Simulation summary

r2SCAN run on alpha-calcium finished: shear modulus = 9 GPa, Young's modulus = 24 GPa; vs experiment: shear modulus = 7.9 GPa, Young's modulus = 19.6 GPa (α (fcc))
r2SCAN run on barium zirconium molybdenum fluoride (Ba2Zr3MoF20) (space group P1) finished: shear modulus = 17 GPa, Young's modulus = 46 GPa
r2SCAN run on dysprosium nickel silicide (DyNiSi2) (space group Cmcm) finished: shear modulus = 73 GPa, Young's modulus = 186 GPa
r2SCAN run on zinc ruthenium oxide (Zn15RuO16) (space group P1) finished: shear modulus = 39 GPa, Young's modulus = 107 GPa
r2SCAN+rVV10 run on LiGa3As2Se2 (space group P-4m2) finished: shear modulus = 29 GPa, Young's modulus = 74 GPa
r2SCAN run on cobalt osmium oxide (Co3OsO8) (space group Immm) finished: shear modulus = 137 GPa, Young's modulus = 352 GPa
r2SCAN+rVV10 run on La-Bi compound La4Bi3 (space group I-43d) finished: shear modulus = 29 GPa, Young's modulus = 74 GPa
r2SCAN run on olivine cobalt(II) orthosilicate finished: shear modulus = 60 GPa, Young's modulus = 159 GPa; vs experiment: shear modulus = 62 GPa (olivine, single crystal, 298 K, Hill average of single-crystal constants, resonance)
r2SCAN+rVV10 run on Ge2Sb2Se5 (space group P-3m1) finished: shear modulus = 28 GPa, Young's modulus = 68 GPa
r2SCAN+rVV10 run on K3TeCl (space group P2_1/m) finished: shear modulus = 7 GPa, Young's modulus = 19 GPa
r2SCAN+rVV10 run on magnesium mercury telluride (Mg2HgTe3) (space group Imm2) finished: shear modulus = 13 GPa, Young's modulus = 35 GPa
r2SCAN run on scheelite-type SrZnF4 finished: shear modulus = 20 GPa, Young's modulus = 54 GPa
PBEsol run on vanadium antimonide (V5Sb4) (space group I4/m) finished: shear modulus = 59 GPa, Young's modulus = 148 GPa
r2SCAN+rVV10 run on ZnIn2Se4 (space group I-4) finished: shear modulus = 20 GPa, Young's modulus = 51 GPa
r2SCAN+rVV10 run on Sr-Mg-In compound SrMg3In2 (space group C2/m) finished: shear modulus = 20 GPa, Young's modulus = 51 GPa
r2SCAN run on Sr2ZnGe2O7 (space group P-42_1m) finished: shear modulus = 38 GPa, Young's modulus = 100 GPa
r2SCAN run on calcium iron phosphide (CaFe2P2) (space group I4/mmm) finished: shear modulus = 40 GPa, Young's modulus = 99 GPa
r2SCAN+rVV10 run on La-Ni-Cd compound La2Ni2Cd (space group P4/mbm) finished: shear modulus = 24 GPa, Young's modulus = 64 GPa
r2SCAN+rVV10 run on Th-Ag compound Th2Ag (space group I4/mcm) finished: shear modulus = 28 GPa, Young's modulus = 75 GPa
r2SCAN+rVV10 run on matlockite-type lead fluoroiodide finished: shear modulus = 15 GPa, Young's modulus = 37 GPa
PBEsol run on Sc-Pd-Ag compound Sc31PdAg32 (space group Im-3m) finished: shear modulus = 28 GPa, Young's modulus = 75 GPa
r2SCAN run on ScZr2N2 (space group R-3m) finished: shear modulus = 105 GPa, Young's modulus = 262 GPa
r2SCAN run on Ta3C2 (space group Immm) finished: shear modulus = 147 GPa, Young's modulus = 373 GPa
r2SCAN+rVV10 run on Ta-Ru compound Ta8Ru (space group R-3) finished: shear modulus = 69 GPa, Young's modulus = 187 GPa
r2SCAN run on ZrAgIn (space group F-43m) finished: shear modulus = 46 GPa, Young's modulus = 120 GPa
r2SCAN run on Ti-Co-Ga compound Ti3Co2Ga3 (space group P-4m2) finished: shear modulus = 70 GPa, Young's modulus = 179 GPa
r2SCAN run on sodium barium palladium oxide (NaBa3PdO6) (space group R-3c) finished: shear modulus = 43 GPa, Young's modulus = 112 GPa
r2SCAN+rVV10 run on magnesium tin selenide (Mg2SnSe4) (space group Pnma) finished: shear modulus = 24 GPa, Young's modulus = 61 GPa
r2SCAN+rVV10 run on CuZnGaSe3 (space group C2221) finished: shear modulus = 31 GPa, Young's modulus = 82 GPa
r2SCAN+rVV10 run on bismuth scandium oxide (BiSc2O2) (space group I4/mmm) finished: shear modulus = 38 GPa, Young's modulus = 101 GPa
r2SCAN+rVV10 run on thallium holmium telluride (TlHo3Te2) (space group Immm) finished: shear modulus = 35 GPa, Young's modulus = 90 GPa
r2SCAN run on Cu-Ag compound Cu3Ag (space group P4/nmm) finished: shear modulus = 33 GPa, Young's modulus = 91 GPa